DFT results

Zr$_{6}$CN$_{3}$ in R3 (+0.75% [0001] uniaxial strain) was studied in r2SCAN, where its average transverse strain equals -0.176 %.